Calculated properties

When Pt3AlSi5 (No. 15) is calculated with DFT (r2SCAN), the width of the photon-energy range with hyperbolic dispersion is 0.00 eV and the average interband ε₂ between 800 and 2500 nm is 24.
We ran DFT (r2SCAN) on CaPt2Zn4 (No. 136) and found that its width of the photon-energy range with hyperbolic dispersion is 0.00 eV and its average interband ε₂ between 800 and 2500 nm is 27.
We ran DFT (r2SCAN) on Mg3Ag2Zn4 (No. 12) and found that its width of the photon-energy range with hyperbolic dispersion is 0.00 eV and its average interband ε₂ between 800 and 2500 nm is 52.
We ran DFT (r2SCAN) on MgAu2Sn (Cmcm) and found that its width of the photon-energy range with hyperbolic dispersion is 0.00 eV and its average interband ε₂ between 800 and 2500 nm is 70.
When Ni12AlSb3 (No. 123) is calculated with DFT (r2SCAN), the width of the photon-energy range with hyperbolic dispersion is 0.00 eV and the average interband ε₂ between 800 and 2500 nm is 48.
When SmAuGe (No. 186) is calculated with DFT (r2SCAN), the width of the photon-energy range with hyperbolic dispersion is 0.00 eV and the average interband ε₂ between 800 and 2500 nm is 16.
We ran r2SCAN+rVV10 on Au2SnTe (No. 11) and found that its width of the photon-energy range with hyperbolic dispersion is 0.46 eV and its average interband ε₂ between 800 and 2500 nm is 34.
When La2Rh3CuGe4 (No. 115) is calculated with DFT (r2SCAN), the width of the photon-energy range with hyperbolic dispersion is 0.00 eV and the average interband ε₂ between 800 and 2500 nm is 41.